Compound, Symmetry, System, Method, Remark, Result
SnGaCu2La, P4/nmm, "(1 0 0) facet, d_slab = 4.4 Å", HISS, "doubtful: the cells may differ in a second way, such as a distortion that only some of them made, so their differences needn't come from the stated change", work function 4.24 eV
ZnCaF5, C2/c, "Cd_Zn defect, substituted fraction x = 1/4", HSE06, -, density of states within about 0.4 eV of the Fermi level 0.353 states/eV per atom
Al4GaP2As3, R3m, "Va_As⁰ defect (site 3 of 3), vs. pure elements, 70 atoms/cell", r2SCAN, doubtful, formation energy 3.98 eV
Hf10PtSb5, C2, "neutral Hf vacancy (6-fold site), 32-atom cell, from the pure elements", r2SCAN, -, formation energy 1.62 eV
β-indium monoselenide, -, "Cd_Se defect, substituted fraction x = 1/16", HSE06+D3(BJ), doubtful: it includes the strain energy of another functional's geometry, substitution energy 3.12 eV
Sc3Te2S2, C2/m, "(1 1 0) facet, d_slab = 10.7 Å", HSE06, -, density of states within about 0.2 eV of the Fermi level 0.194 states/eV per atom
magnesium orthogermanate, Fddd, "Va_Ge⁰ defect, vs. pure elements, 28 atoms/cell", HSE06, doubtful: it includes the strain energy of another functional's geometry, formation energy 11.98 eV
nickel germanide, P6/mmm, "(10-10) facet, d_slab = 5.7 Å", WC, "doubtful: the k-mesh, or the interpolation on it, may be too coarse", density of states within about 0.2 eV of the Fermi level 0.638 states/eV per atom
Sr2SiO4, I4/mmm, -, PBEsol, doubtful, hole mass (harmonic mean over directions) 1.146 m_e
NiScMg, P4/mmm, "(1 1 0) facet, d_slab = 4.5 Å", r2SCAN, -, mean distance to the nearest neighbour 2.563 Å; distance between the film's outermost nuclei 2.897 Å; shortest distance between two atoms 2.433 Å
PdCrAs, Pnma, "(0 0 1) facet, d_slab = 7.5 Å", PBEsol, -, density of states within about 0.2 eV of the Fermi level 0.520 states/eV per atom; spin polarisation near the Fermi level 56.04 %
CoFeSi, -, "(010) film, around 7 angstroms thick, outermost cobalt swapped out for rhodium", PBEsol, -, work function 5.04 eV
Ta11MoIr12, Cm, -, r2SCAN+SOC, -, density of states within about 0.4 eV of the Fermi level 0.717 states/eV per atom
Cu6Au5Mn, Immm, "(0 0 1) facet, d_slab = 11.8 Å", PBEsol, -, magnetic moment 0.34 μB per atom
PdCa3Ba, Pm-3m, "B_i⁰ defect, simulation box of 40 atoms", v2-sregTM, -, density of states within about 0.4 eV of the Fermi level 0.900 states/eV per atom
Ga4Pt3IrSr2, C222, "Sn_Ga defect (site 3 of 3), substituted fraction x = 1/12", HISS, -, density of states within about 0.4 eV of the Fermi level 0.350 states/eV per atom
InCu2Rh, P4/mmm, -, r2SCAN, -, lattice constant a 3.793 Å; lattice constant c 3.946 Å
GaPt2Zr2Sb, Fdd2, "As_Sb defect, substituted fraction x = 1/4", HSE06, -, calculated widest gap near the Fermi level 1.438 eV; calculated gap between filled and empty levels 1.438 eV
V14MoIr, P4/mmm, "neutral Ir-on-V antisite (site 2 of 5), 32-atom cell, from the pure elements", r2SCAN+SOC, doubtful: it includes the strain energy of another functional's geometry, formation energy -2.10 eV
TaSr2BaN3, Amm2, -, SG4, doubtful, hole mass (harmonic mean over directions) 1.129 m_e
Zn3AuAgRh, I4/mmm, -, BEEF-vdW, -, volume 15.8 Å³ per atom
TiNi6SiGe3, P-6m2, -, r2SCAN-L, -, density of states within about 0.4 eV of the Fermi level 0.594 states/eV per atom
SnRu5Sc6, Immm, "(0 0 1) facet, d_slab = 13.5 Å", HSE06, -, calculated band gap 0.00 eV
Nb3AlC2N2, P3m1, -, HSE12, -, density of states within about 0.4 eV of the Fermi level 0.321 states/eV per atom